Simulation summary

PBE gives monoclinic Cu2SnS3 (-3% biaxial strain in (001), no Poisson relaxation) a calculated energy gap of 0.00 eV.
PET-MAD-S 1.6 (machine-learned potential) gives Cd2SSe (space group P63mc) an average volume per atom of 27.0 Å³/atom.